Calculated properties

BiSbSTe2 (space group R3m, no. 160), sheet, 2 layers | PBE | me*: 0.09 m_e
ordered Sn0.5Si0.5O2 (space group C2, no. 5) | PBE | me*: 0.68 m_e